Calculated properties

Neutral Sr on the Mg site (5-fold site) in Sn4GaMg3Sr2 (space group P-4m2) (cell size N_atoms = 30) was studied in HSE06, where its electronic density of states near the Fermi level (within about 0.4 eV) equals 0.215 states/eV per atom. Within r2SCAN-L, Cd substituting for Ni in NiCr2S4 (space group I41/amd) (1 in 4) (remark: doubtful) is found to have an electronic density of states near the Fermi level (within about 0.4 eV) of 0.411 states/eV per atom, a spin polarization near EF of 79.60 %, a net spin magnetic moment per cell of 18.12 μ_B and a max. atomic spin moment ms of 2.738 μ_B. Within PBEsol, Pt substituting for Ir in Ba2LuIrO6 (space group Fm-3m) (1 in 4) is found to have an electronic density of states near the Fermi level (within about 0.4 eV) of 0.339 states/eV per atom, a spin polarization near EF of -37.55 %, a net spin magnetic moment per cell of 6.991 μ_B and a max. atomic spin moment ms of 0.985 μ_B. Within PBEsol, Co4TaTi3Si4 (space group Pmm2) is found to have an electronic density of states near the Fermi level (within about 0.4 eV) of 0.837 states/eV per atom. Within BEEF-vdW, TiRuCoGe (space group F-43m) is found to have an electronic density of states near the Fermi level (within about 0.4 eV) of 0.552 states/eV per atom, a spin polarization near EF of 62.12 % and a max. atomic spin moment ms of 0.864 μ_B. Pt4CeB (space group P6/mmm) was studied in r²SCAN, where its electronic density of states near the Fermi level (within about 0.4 eV) equals 0.685 states/eV per atom, its spin polarization near EF equals 51.65 % and its max. atomic spin moment ms equals 0.909 μ_B. Within HSE06, P substituting for Ge (next to 1 Ge and 3 Si) in SnGeSi4 (space group P3m1) (1 in 6) is found to have an electronic density of states near the Fermi level (within about 0.4 eV) of 0.161 states/eV per atom. TaRu3B (space group Pm-3m) was studied in r2SCAN+SOC, where its electronic density of states near the Fermi level (within about 0.4 eV) equals 0.286 states/eV per atom.